{"formula": "RuAl", "sg": "Pm-3m", "case": "free-standing 0.81 nm diameter [111] nanowire, 20 atoms per repeat, as Al10Ru10", "xc": "RPBE on rescaled r2SCAN geometries", "remark": "not checked against measurements", "E − E_bulk per atom at 0 K [eV atom⁻¹]": 0.967, "effective surface energy γ_eff at 0 K (excess energy per nominal area) [J/m2]": 2.30}
{"formula": "platinum (Pt)", "sg": "No. 225", "case": "freestanding 2.26-nm-thick (111)-oriented thin film, 10 ML thick", "xc": "DFT (PBEsol)", "remark": "not checked against measurements", "E − E_bulk per atom at 0 K [eV atom⁻¹]": 0.153, "effective surface energy γ_eff at 0 K (excess energy per nominal area) [J/m2]": 1.84}
{"formula": "titanium monoaluminide (TiAl)", "sg": "No. 123", "case": "freestanding 0.92-nm-thick (111)-oriented thin film, 4-atomic-layer film, indexed in the four-atom cell setting", "xc": "RPBE on rescaled r2SCAN geometries", "remark": "not checked against measurements", "E − E_bulk per atom at 0 K [eV atom⁻¹]": 0.347, "effective surface energy γ_eff at 0 K (excess energy per nominal area) [J/m2]": 1.57}
{"formula": "nickel monoaluminide (NiAl)", "sg": "No. 221", "case": "unsupported nanowire of diameter 1.49 nm with its axis along [111], made, 74-atom Al37Ni37 repeat unit", "xc": "r2SCAN meta-GGA", "remark": "not checked against measurements", "E − E_bulk per atom at 0 K [eV atom⁻¹]": 0.396, "effective surface energy γ_eff at 0 K (excess energy per nominal area) [J/m2]": 2.02}
{"formula": "PtAl", "sg": "P213", "case": "free-standing 0.8 nm diameter [110] nanowire, 24 atoms per repeat, as Al12Pt12", "xc": "PBEsol on rescaled r2SCAN geometries", "remark": "not checked against measurements", "E − E_bulk per atom at 0 K [eV atom⁻¹]": 0.938, "effective surface energy γ_eff at 0 K (excess energy per nominal area) [J/m2]": 2.08}
{"formula": "molybdenum monophosphide (MoP)", "sg": "No. 187", "case": "freestanding 1.11-nm-thick (0001)-oriented thin film, atomic layers: 7, termination: P on both faces", "xc": "r2SCAN meta-GGA", "remark": "not checked against measurements", "energy per atom relative to the bulk crystal at 0 K (excess atoms referenced to black phosphorus) [eV atom⁻¹]": 0.216, "excess energy per unit nominal surface area at 0 K with black P as the reference for surplus atoms [J/m2]": 1.33}
{"formula": "W", "sg": "Im-3m", "case": "free-standing 0.44 nm diameter [100] nanowire, 3 atoms per repeat", "xc": "r2SCAN meta-GGA", "remark": "not checked against measurements; magnetic here, unlike the bulk, perhaps spuriously", "E − E_bulk per atom at 0 K [eV atom⁻¹]": 3.428, "effective surface energy γ_eff at 0 K (excess energy per nominal area) [J/m2]": 3.77}
{"formula": "columbium (Nb)", "sg": "No. 229", "case": "freestanding 0.94-nm-thick (110)-oriented thin film, 4 ML thick", "xc": "PBEsol on rescaled r2SCAN geometries", "remark": "not checked against measurements", "E − E_bulk per atom at 0 K [eV atom⁻¹]": 0.544, "effective surface energy γ_eff at 0 K (excess energy per nominal area) [J/m2]": 2.29}
{"formula": "elemental ruthenium (Ru)", "sg": "No. 194", "case": "freestanding 0.23-nm-thick (10-10)-oriented thin film, 2 atomic layers thick, outermost Ru layer on each side 0.78 Å from the subsurface layer before relaxation", "xc": "RPBE on rescaled r2SCAN geometries", "remark": "not checked against measurements; the relaxation wasn't fully converged", "E − E_bulk per atom at 0 K [eV atom⁻¹]": 1.935, "effective surface energy γ_eff at 0 K (excess energy per nominal area) [J/m2]": 2.63}
{"formula": "nickel disilicide (NiSi2)", "sg": "No. 225", "case": "freestanding 0.38-nm-thick (110)-oriented thin film, 2 ML thick", "xc": "RPBE on rescaled r2SCAN geometries", "remark": "not checked against measurements", "E − E_bulk per atom at 0 K [eV atom⁻¹]": 0.462, "effective surface energy γ_eff at 0 K (excess energy per nominal area) [J/m2]": 1.05}
{"formula": "cobalt metal (Co)", "sg": "No. 225", "case": "freestanding 1.73-nm-thick (100)-oriented thin film, 10 ML thick", "xc": "r2SCAN on rescaled PBEsol geometries", "remark": "not checked against measurements", "E − E_bulk per atom at 0 K [eV atom⁻¹]": 0.188, "effective surface energy γ_eff at 0 K (excess energy per nominal area) [J/m2]": 2.44}
{"formula": "gold (Au)", "sg": "No. 225", "case": "freestanding 3.1-nm-thick (111)-oriented thin film, 13 ML thick", "xc": "PBEsol on rescaled r2SCAN geometries", "remark": "not checked against measurements", "E − E_bulk per atom at 0 K [eV atom⁻¹]": 0.068, "effective surface energy γ_eff at 0 K (excess energy per nominal area) [J/m2]": 0.98}
{"formula": "titanium trialuminide (Al3Ti)", "sg": "No. 139", "case": "unsupported nanowire of diameter 0.65 nm with its axis along [100], made, D022 structure, 8 atoms per repeat, as Al6Ti2", "xc": "r2SCAN meta-GGA", "remark": "not checked against measurements; magnetic here, unlike the bulk, perhaps spuriously", "E − E_bulk per atom at 0 K [eV atom⁻¹]": 1.239, "effective surface energy γ_eff at 0 K (excess energy per nominal area) [J/m2]": 2.05}
{"formula": "rhodium monosilicide (RhSi)", "sg": "No. 62", "case": "freestanding 0.64-nm-thick (001)-oriented thin film, 8-atomic-layer slab, Si-terminated on both sides, unrelaxed spacing of 0.93 Å to the subsurface Rh layer", "xc": "r2SCAN meta-GGA", "remark": "not checked against measurements", "E − E_bulk per atom at 0 K [eV atom⁻¹]": 0.598, "effective surface energy γ_eff at 0 K (excess energy per nominal area) [J/m2]": 2.23}
{"formula": "copper (Cu)", "sg": "No. 225", "case": "freestanding 1.07-nm-thick (100)-oriented thin film, 6 ML thick", "xc": "r2SCAN meta-GGA", "remark": "not checked against measurements", "E − E_bulk per atom at 0 K [eV atom⁻¹]": 0.227, "effective surface energy γ_eff at 0 K (excess energy per nominal area) [J/m2]": 1.71}
{"formula": "AlIr", "sg": "No. 221", "case": "freestanding 1.06-nm-thick (110)-oriented thin film, 5 ML thick", "xc": "RPBE on rescaled r2SCAN geometries", "remark": "not checked against measurements", "E − E_bulk per atom at 0 K [eV atom⁻¹]": 0.274, "effective surface energy γ_eff at 0 K (excess energy per nominal area) [J/m2]": 1.69}